DFT results

Task: estimate the mBEEF result for a cadmium substitutional on aluminum in B2 PdAl (site fraction 1/16).
Answer: substitution energy E_sub 1.37 eV

Task: estimate the r2SCAN+rVV10 result for a neutral interstitial hydrogen atom in CoTcCl6 (P-31m) (supercell of 24 atoms).
Answer: max. atomic spin moment m_s 2.530 μ_B

Task: estimate the r2SCAN+D3(BJ)-ATM result for the (11-20) surface of MgVN2 (R-3m) (4.3 Å film).
Answer: ionization energy 3.83 eV

Task: estimate the PET-MAD-S 1.6 (machine-learned potential) result for Ba3Ag4In2 (C2/m).
Answer: bulk modulus 35 GPa